O vacancy with 2 added F atoms near the amorphous HfO2/amorphous In3GaZn2O8 interface, depth in a-HfO2 = 0.1 Å, relative to interface 1
functional: TASK
remark: one site in one model; shallow levels aren't counted
stable charge across the gap of amorphous In3GaZn2O8: 0.00 e

oxygen-vacancy–fluorine complex near the interface of an amorphous Al2O3 film on amorphous In3GaZn2O8, depth in a-Al2O3 = 0.4 Å, relative to interface 2
functional: HISS
remark: one site in one model; shallow levels aren't counted; includes a wider rearrangement of the stack
stable charge across the gap of amorphous In3GaZn2O8: 1 e